First-principles data

[AM05] Zr3TiZn2N2 in Pm (remark: doubtful: it includes the strain energy of another functional's geometry): mixing enthalpy with respect to R-3m Ti2ZnN and R-3m Zr2ZnN = 4.777 meV/atom